Simulation summary

DFT-r2SCAN run on Ce2YSc3P6 (C2/m) finished: dNN(Sc–P) = 2.71 Å, dNN(Y–P) = 2.84 Å, dNN(Ce–P) = 2.87 Å
r2SCAN+SOC run on VRhGa (P-62m) finished: V orbital magnetic moment (spin quantization axis along c) = -0.013 Bohr magnetons, V orbital moment for magnetization along the a axis = -0.006 Bohr magnetons
r2SCAN+rVV10 run on Sc2Te3 (R-3) finished: elastic tensor component C15 = 1.7 GPa
DFT-r2SCAN run on Hf2FeNiBi2 (I-42d) finished: convex hull distance ΔE_hull = 69 meV per atom, E_coh = 4.67 eV atom⁻¹, ρ_calc = 12.53 g cm⁻³, energy of formation including the spin-orbit interaction = -0.187 eV atom⁻¹